compound; symmetry; case; theory; volume per atom [Å3/atom]
Ta₄InGa; C2/m; biaxially strained by -1% in the (001) plane; r²SCAN; 18